Calculated properties

* Ba4PbS5 (barium lead sulfide) in I4: r2SCAN+rVV10 EFG V_zz (Ba) -2.08 ×10²¹ V/m², electric field gradient asymmetry η at the barium nucleus 0.44, Ba quadrupolar coupling magnitude 11.9 MHz, position of the highest-frequency peak in the barium NQR spectrum 6.14 MHz, EFG V_zz (Pb) -18.6 ×10²¹ V/m², electric field gradient asymmetry η at the lead nucleus 0.00
* RbLiHgBr4 in P21/m: r2SCAN+rVV10 average Bader volume of Rb 29.4 Å3, average Bader volume of Li 3.7 Å3, average Bader volume of Hg 23.7 Å3, average Bader volume of Br 38.9 Å3
* Co2MnFe3(PO4)6 in R3: r2SCAN+U occupation n_3p per P atom 1.0, barycentre of the filled part of the P 3p band referenced to the valence band edge E_v -5.25 eV, occupation n_2p per O atom 5.1, barycentre of the filled part of the O 2p band referenced to the valence band edge E_v -3.06 eV
* Li2ZnH4 (lithium zinc hydride) in Pnma: r2SCAN meta-GGA EFG V_zz (Zn) -3.47 ×10²¹ V/m², electric field gradient asymmetry η at the zinc nucleus 0.79, Zn quadrupolar coupling magnitude 10.2 MHz, position of the highest-frequency peak in the zinc NQR spectrum 2.80 MHz